Simulation summary

monoclinic KRb₂Tl₃I₆ (C2/m) was studied in WC, where its hole mass (harmonic mean over directions) equals 1.222 m_e.
monoclinic Ga₂SeSTe (Cc) was studied in DFT-HSE06 (remark: doubtful), where its hole mass (harmonic mean over directions) equals 0.552 m_e.
A sheet of Sb4S3Se3 (Pmc21) (2 layers) was studied in rev-vdW-DF2, where its hole mass (harmonic mean over directions) equals 0.800 m_e.
orthorhombic CdSiSbAs (I2₁2₁2₁) was studied in GLLB-SC, where its hole mass (harmonic mean over directions) equals 0.102 m_e.
A two-dimensional crystal of trigonal CdI₂ (P3̄m1) (3 layers) was studied in rVV10, where its hole mass (harmonic mean over directions) equals 0.598 m_e.
monoclinic PbGe₃STe₂Se (Cm) was studied in DFT-r2SCAN (remark: doubtful), where its hole mass (harmonic mean over directions) equals 0.582 m_e.
Within DFT-r2SCAN, monoclinic Sr₄Li₄CuAg₃O₈ (Pm) is found to have a hole mass (harmonic mean over directions) of 1.173 m_e.
monoclinic SrLiBiTe₃ (P2₁/m) was studied in WC, where its hole mass (harmonic mean over directions) equals 0.647 m_e.
Within DFT-r2SCAN, monoclinic ordered Sn₀.₂₅Ge₀.₅Si₀.₂₅Se₂ (P2) (remark: doubtful) is found to have a hole mass (harmonic mean over directions) of 0.539 m_e.
Within DFT-r2SCAN, monoclinic LaYTa₂O₈ (C2) is found to have a hole mass (harmonic mean over directions) of 1.982 m_e, a shear modulus (Hill average) of 68.36 GPa, a Young's modulus (Hill average) of 178.2 GPa, an energy of mixing from YTaO4 and LaTaO4 in the C2/c structure of 13.22 meV/atom, a Poisson's ratio (Hill average) of 0.303 and a longitudinal speed of sound in a polycrystal of 5.643 km/s.
tetragonal CsNaHgTe₂ (I4̄m2) was studied in DFT-PBEsol, where its hole mass (harmonic mean over directions) equals 0.133 m_e, its shear modulus (Hill average) equals 10.31 GPa, its Young's modulus (Hill average) equals 26.12 GPa, its elastic constant C11 equals 38.60 GPa and its elastic constant C12 equals 10.38 GPa.
RbCdBiCl6 (P312) was studied in DFT (LDA), where its hole mass (harmonic mean over directions) equals 3.421 m_e.